According to r2SCAN, trigonal LuH3 has an absorptive part of the interband relative permittivity at 3 eV of 7.8 and an absorptive part of the interband relative permittivity at 5 eV of 6.6.
According to r2SCAN, cubic CaPd3S4 [Pm-3n] has an absorptive part of the interband relative permittivity at 3 eV of 11 and an absorptive part of the interband relative permittivity at 5 eV of 5.0.
According to r2SCAN, trigonal Cu2GeS3 [P31m] has an absorptive part of the interband relative permittivity at 3 eV of 7.2 and an absorptive part of the interband relative permittivity at 5 eV of 7.7.
At the r2SCAN level, ScPtIn4 [Cmcm] shows an absorptive part of the interband relative permittivity at 0.5 eV of 72, an absorptive part of the interband relative permittivity at 0.75 eV of 58, an absorptive part of the interband relative permittivity at 1 eV of 38, an absorptive part of the interband relative permittivity at 1.25 eV of 36, an absorptive part of the interband relative permittivity at 1.5 eV of 32 and an absorptive part of the interband relative permittivity at 2 eV of 32.
According to r2SCAN, tetragonal BaMg6Al2 [P4/mmm] has an absorptive part of the interband relative permittivity at 0.5 eV of 46, an absorptive part of the interband relative permittivity at 0.75 eV of 37, an absorptive part of the interband relative permittivity at 1 eV of 31, an absorptive part of the interband relative permittivity at 1.25 eV of 54, an absorptive part of the interband relative permittivity at 1.5 eV of 36 and an absorptive part of the interband relative permittivity at 2 eV of 21.
At the r2SCAN level, Mg5Zn4Al4 [I4/m] shows an absorptive part of the interband relative permittivity at 0.5 eV of 143, an absorptive part of the interband relative permittivity at 0.75 eV of 83, an absorptive part of the interband relative permittivity at 1 eV of 58, an absorptive part of the interband relative permittivity at 1.25 eV of 49, an absorptive part of the interband relative permittivity at 1.5 eV of 35 and an absorptive part of the interband relative permittivity at 2 eV of 26.
At the r2SCAN level, cubic LiCo5S8 [F-43m] shows an absorptive part of the interband relative permittivity at 0.5 eV of 23, an absorptive part of the interband relative permittivity at 0.75 eV of 6.0, an absorptive part of the interband relative permittivity at 1 eV of 22, an absorptive part of the interband relative permittivity at 1.25 eV of 15, an absorptive part of the interband relative permittivity at 1.5 eV of 9.4 and an absorptive part of the interband relative permittivity at 2 eV of 10.
According to r2SCAN, Mg2NiRuGe2 [Ibam] has an absorptive part of the interband relative permittivity at 3 eV of 9.4 and an absorptive part of the interband relative permittivity at 5 eV of 8.5.